According to r²SCAN+rVV10, F-43m CdSe(100) on Pm-3m BaSnO3(100), fit 3 has an ideal work of separation (W_sep) of 1.20 J m⁻², a minimum distance across the interface d_min of 2.36 Å and an interface dipole Δ of 0.465 eV. At the r²SCAN+rVV10 level, Li2PdO2(001) [Immm] on top of Bi2GeTe4(0001) [R-3m] shows an ideal work of separation (W_sep) of 0.341 J m⁻², a minimum distance across the interface d_min of 2.92 Å and an interface dipole Δ of -0.369 eV.